First-principles data

## bare Mo(110), C atom (in CH3S; bonded to 3 H and S) of reacted MeSH (split into CH3S (on Mo) and H (on Mo)), coverage 0.89 per nm²
r2SCAN ΔSCF on r2SCAN+rVV10 geometries results
remark: its lab check passed, but had no case like this; other products may be lower
core-level C 1s binding energy (from the Fermi level, calibrated to one measured line): 284.90 eV

## hydroxylated (1̄11) face of monoclinic-phase HfO₂ bearing 2.3 terminal and 2.3 bridging OH groups per square nanometer, C atom (in C8H11O2Si; bonded to 3 H and O; one of 2 alike) of the adsorbed product of the step O-H* + SiPh(OMe)3 → O-SiPh(OMe)2* + MeOH, coverage = 0.76/nm2
r2SCAN ΔSCF on r2SCAN+rVV10 geometries results
remark: its lab check passed, but had no case like this; the product may have lower forms
core-level C 1s binding energy (from the vacuum level of the adsorbate-free surface, calibrated to one measured line): 291.00 eV

## bare amorphous InGaZnO4, C atom (bonded to 3 H and C; one of 2 alike) of intact adsorbed Ru(EtCp)2, coverage 0.86 per nm²
r2SCAN ΔSCF on r2SCAN+rVV10 geometries results
remark: its lab check passed, but had no case like this; one small patch, and a learned potential made the glass; a bond of the surface opens
core-level C 1s binding energy (from the vacuum level of the adsorbate-free surface, calibrated to one measured line): 290.98 eV

## TiN(111), with a full layer of O in the places of the next N, and H on one O in three, C atom (in C5H14AlO; bonded to H, O and 2 C) of reacted AlMe2(OiPr) (turned into C5H14AlO (with H from the slab, on O)), coverage 1.08 per nm²
r2SCAN ΔSCF on r2SCAN+rVV10 geometries results
remark: its lab check passed, but had no case like this; an idealized termination; other products may be lower; the hole is probably overscreened in this small cell
core-level C 1s binding energy (from the Fermi level, calibrated to one measured line): 288.00 eV

## gaseous tris(isopropylcyclopentadienyl)lanthanum (La(iPrCp)3), C atom (bonded to H and 3 C; one of 3 alike), isolated, in vacuum
RPBE ΔSCF on r2SCAN+rVV10 geometries results
remark: its lab check passed, but lacked some of these elements
core-level C 1s binding energy (from the vacuum level, calibrated to one measured line): 290.49 eV
core-level C 1s binding-energy shift (relative to C bonded to 4 H in gaseous CH4): -0.35 eV

## a-HfO₂/a-SiO₂ MIM structure (TiN(001) electrodes, added O dose of 1.7 × 10¹⁴ atoms/cm²), added C atom (bonded to 1 Ti at 1.87 Å and 2 Hf at 2.00 to 2.08 Å; 2.1 Å into the amorphous HfO2 from the electrode's outer plane) at C on O's site (2.1 Å into the amorphous HfO2 from the electrode's outer plane) in a stack
PBEsol ΔSCF on r2SCAN geometries results
remark: atoms' shifts narrowly missed their lab check; one small model of the interface; includes a wider rearrangement of the stack; the oxide's binding energies are probably too high
core-level C 1s binding energy (from the Fermi level, calibrated to one measured line): 281.01 eV

## Si(100)-(2×1), with one OH and one H on each dimer, and every OH on the same side of the row, C atom (in a molecule with no bond to the surface; bonded to H and 2 C; one of 5 alike) of intact adsorbed aniline, coverage 0.85 per nm²
PBEsol ΔSCF on r2SCAN+rVV10 geometries results
core-level C 1s binding energy (from the vacuum level of the adsorbate-free surface, calibrated to one measured line): 289.25 eV

## 0.25 ML O(fcc)/Ir(111)-(2×2), C atom (in C10H28N5Ta; bonded to N, and to 3 Ir of the surface) of reacted Ta(NMe2)5 (split into C10H28N5Ta (on Ir and O) and 2 × H (on Ir)), coverage = 0.98/nm2
r2SCAN ΔSCF on r2SCAN+rVV10 geometries results
remark: its lab check passed, but had no case like this; other products may be lower
core-level C 1s binding energy (from the Fermi level, calibrated to one measured line): 284.70 eV